Calculated properties

Compound  Case  Theory  Remark  Result
Mo monomer on W(110) with a quarter of the first-layer atoms replaced by Sb  -  r2SCAN+rVV10  the adatom is metastable, as it's lower once it enters or rearranges the surface; the added element's arrangement is assumed  energy change on exchange with a surface atom -3.108 eV
SiI₂/NiSi(111) with mixed Ni/Si termination  -  detailed balance with unit sticking on r2SCAN+rVV10//rev-vdW-DF2  the same calculation in rev-vdW-DF2 missed its lab check on binding energies; the surface itself rearranges; a bond is so stretched that an adsorbate may be little more than its pieces; some starts fell apart, so it may be short-lived  common logarithm of the desorption rate coefficient k_des in s⁻¹ at 200 °C -17.2; common logarithm of the desorption rate coefficient k_des in s⁻¹ at 300 °C -11.2; common logarithm of the desorption rate coefficient k_des in s⁻¹ at 400 °C -7.0
a-InGaZnO₄ model prepared by cooling at 270 K/ps  O atom (neighbours Ga at 1.95 Å (which has 5 O), Zn at 2.02 Å (5 O), Zn at 2.04 Å (4 O), In at 2.25 Å (5 O)), defect-free quenched configuration #5  LAK ΔSCF on r2SCAN geometries  not checked against measurements; a learned potential made the glass  O 1s core-level binding energy shift relative to the O average in the defect-free film -0.19 eV
H interstitial in 5:1:3 (In:Ga:Zn) amorphous In-Ga-Zn oxide  sample mean  DD-PBE0 + transition-state theory with r2SCAN prefactors  a learned potential made the glass; the activation energy is too high, to judge by measurements  activation energy of the defect's diffusivity at charge +1, 100 to 400 °C 1.39 eV
θ-Al₂O₃  Al vacancy defect (VAl), charge +1, spin 1, on the Al site with 4 O at a mean 1.77 Å, about C1 symmetry, nucleus: Al with 5 O at 1.79 to 1.95 Å, part of the defect, 3.49 Å from the atom with the most spin  HSE06  the state is in doubt; the isotropic part lacks core polarization  a_iso(²⁷Al) -1.31 MHz; axial hyperfine coupling constant b of ²⁷Al with A∥ = a + 2b 0.54 MHz
amorphous HfO2 with 6.7 OH per nm²  reaction [C4H9O3P]H* + Hf(MeCp)2Me(OMe) → [C4H9O3P]Hf(MeCp)2(OMe)* + CH4 (Hf(MeCp)2Me(OMe) = methoxo(methyl)bis(methylcyclopentadienyl)hafnium) at a full inhibitor layer of butylphosphonic acid (bound by BuPO3H2 + OH* → PC4H10O3* + H2O; 3.3 per nm²), less one molecule per cell,, 1.19 nm² cell  r2SCAN+rVV10  not checked against measurements; an unconfirmed saddle; one patch of a glass that a learned potential made  ΔE‡ relative to the separated reactants -0.10 eV; activation barrier relative to the adsorbed state 1.05 eV
gas-phase oxidative addition Rh(acac)(cod) + NH3 → RhH(acac)(NH2)(cod)  acac: acetylacetonate, cod: 1,5-cyclooctadiene  transition-state theory with Eckart tunneling on ωB97M-V//ωB97X-D3(BJ)  this method missed its lab check on rates; may be far slower at low pressure  decadic logarithm of the reaction rate constant in cm³ per molecule per second at 100 °C in the high-pressure limit -36.9; decadic logarithm of the reaction rate constant in cm³ per molecule per second at 200 °C in the high-pressure limit -31.9; decadic logarithm of the reaction rate constant in cm³ per molecule per second at 300 °C in the high-pressure limit -28.6; decadic logarithm of the reaction rate constant in cm³ per molecule per second at 400 °C in the high-pressure limit -26.3
orthorhombic Pca2_1 Hf₀.₅Zr₀.₅O₂ with Al and Si on 6.25% and 3.12% of the cation sites and compensating V_O on 1.56% of the O sites  no applied stress, one quasirandom Zr₁₅Hf₁₄Al₂SiO₆₃ supercell, single-domain homogeneous reversal, Pbcm-mediated, O crossing from one side of the cation planes to the other  LDA  the same calculation in r2SCAN+rVV10 missed its lab check; the polar phase is strongly distorted; real films switch at far lower fields  intrinsic coercive field from the maximum slope of the switching path, forward 16.4 MV/cm; backward intrinsic coercive field (maximum-slope estimate from the switching path) 32.1 MV/cm
decomposition of surface-bound cyclo[C(C(C)(CH₃))CHCHC(CH₂)CHCH] to adsorbed cyclo[C(C(C)(CH₃))CHCHC(CH)CHCH] and adsorbed H over Ru(10-11)  -  harmonic transition-state theory on optB88-vdW//rev-vdW-DF2  the same calculation in rev-vdW-DF2 missed its lab check on barriers  log10 of the rate constant of the forward reaction in s⁻¹ at 200 °C 7.7; log10 of the rate constant of the forward reaction in s⁻¹ at 300 °C 8.6; log10 of the rate constant of the forward reaction in s⁻¹ at 400 °C 9.3; log10 of the reverse rate coefficient in s⁻¹ per surface site at 300 °C, for unit coverages of the reacting species 8.2
Pt_2 cluster adsorbed on Ir(111)  most stable configuration found, no reaction with the surface  PBEsol  the same calculation in r2SCAN+rVV10 missed its lab check; the program warned about an electronic state  Eb = (E_slab + n E_atom − E_cluster/slab)/n 5.58 eV
bare Si(001)(2×1) in a four-dimer periodic model  reaction SiHCl3(g) → SiHCl2* + Cl* (dissociative adsorption; the two halves go to the two atoms of one dimer) at whichever two nearby dimer atoms give the lowest path (bare Si and bare Si), 1.18 nm² slab cell  HSE06-D3(BJ)//r2SCAN+rVV10  r2SCAN+rVV10 missed its lab check on barriers  Ea from the adsorbed state 0.10 eV; ΔETS with reactants at infinite separation as reference -0.44 eV; backward reaction barrier 2.22 eV; Ea,overall (largest energy increase from any state to a later one) 0.10 eV
antipolar orthorhombic (Pbca) Hf0.5Zr0.5O2 with Gd on 6.25% of the cation sites and compensating vacancies on 1.56% of the O sites  clamped to the polar phase's (111) plane at -3% biaxial strain, in its own lowest orientation, one quasi-random Hf15Zr15Gd2O63 cell  PBEsol  not checked against measurements  relative energy with respect to the ferroelectric Pca2_1 film -7.7 meV per formula unit
amorphous indium gallium zinc oxide with an atomic ratio of In:Ga:Zn = 1:1:2  O atom (bonded to 1 In, 1 Ga and 1 Zn at 1.89 to 2.03 Å), defect-free quenched configuration #4  r²SCAN  such values missed their lab check; a learned potential made the glass  ¹⁷O quadrupole coupling constant (C_Q) 4.23 MHz; EFG asymmetry parameter η 0.37
oxygen vacancy (V_O) in amorphous indium zinc oxide with In:Zn = 1:1  model 1 (162 atoms/cell), Fermi level at EC, reservoir ½O₂  HISS  a learned potential made the glass; not checked against measurements; corrected for the glass's own relaxation  formation energy at the most stable site in charge state +2 2.77 eV
Na₂Si₂O₅ (amorphous)  reaction Na-O + H2O → Na-OH + H-O of one molecule with one Na-O bond, for cleavage of one typical Na–O bond of length 2.23 Å, Na center bound to 5 O, departing O bound to 1 Si and 3 Na, angles at O of 97°, 97° and 134° to the bond  r2SCAN on r2SCAN+rVV10 geometries  not checked against measurements; a learned potential made the glass; other bonds change too; the search is unsure in glasses with a metal  ΔE(free molecule + empty glass → pre-reaction complex) -0.89 eV
freestanding Hf₀.₅Zr₀.₅O₂ membrane with (001) faces and 8 cation layers, derived from the polar oIII polymorph (Pca2_1)  c as the polar axis, Hf and Zr alternating plane by plane, 1 by 2 supercell of area 53 Å² with 1 O²⁻ shifted to its positive face from its negative face  one-shot HSE06 on r2SCAN+rVV10 orbitals and geometries  not checked against measurements  surface energy γ (mean of both faces) 1.8 J m⁻²; excess energy over the monoclinic bulk crystal (space group P21/c) 444.9 meV per cation; bulk energy of the parent phase with respect to monoclinic P21/c bulk 66.7 meV per cation